Computed values

According to MACE-MPA-0 (machine-learned potential), the hexagonal CrRu3 (0001) surface in P63/mmc, no. 194 (film thickness 10.6 Å) has a surface energy of 2.33 J m-2.
At the LDA level, the scheelite ScVO4 (001) surface (film thickness 10.6 Å) (remark: doubtful: it includes the strain energy of another functional's geometry) shows a surface energy of 0.91 J m-2.
At the PBEsol level, the tetragonal Rh2CoSb (100) surface in I4/mmm, no. 139 (film thickness 7.9 Å) shows a surface energy of 1.97 J m-2.
At the AM05 level, the trigonal TiVMo2N4 (11-20) surface in P3m1, no. 156 (film thickness 4.2 Å) (remark: doubtful: it includes the strain energy of another functional's geometry) shows a surface energy of 2.81 J m-2.